reaction CH2C* → CH2* + C* on Si-terminated C54-TiSi2(111) by r2SCAN+rVV10//rev-vdW-DF2 (remark: not checked against measurements; the surface itself rearranges) -> reaction energy with each species adsorbed separately 0.06 eV
gas-phase reaction AsH2(OtBu) → AsH2(OH) + Me2C=CH2 by transition-state theory on r2SCAN-D4//PBE0-D3(BJ) (remark: not checked against measurements) -> log10(k∞/s⁻¹) at 200 °C -8.5, log10(k∞/s⁻¹) at 300 °C -4.5, log10(k∞/s⁻¹) at 400 °C -1.7
hydroxylated (111) surface of bixbyite Y2O3 with a bridging OH density of 3.1 nm⁻², band of the bend of OH bonded to three Y (the lower in wavenumber of 2 such; 6 modes per cell), in-plane cell area of 1.9 nm² by PBEsol (remark: such values missed their lab check in r2SCAN+rVV10) -> intensity-weighted band centre (harmonic) 489 cm⁻¹
the reaction Mo(N(CH3)2)4(g) + 8/3 SiH4(g) → Mo(s) + 8/3 SiH3N(CH3)2(g) + 2/3 N2(g) + 8/3 CH4(g) by RPBE//rev-vdW-DF2 (remark: this method missed its lab check, putting depositions too far uphill) -> electronic reaction energy ΔE_r -4.18 eV, Gibbs reaction energy at 200 °C, all gases at 1 bar each -5.85 eV, Gibbs reaction energy at 300 °C, all gases at 1 bar each -6.22 eV, Gibbs reaction energy at 400 °C, all gases at 1 bar each -6.57 eV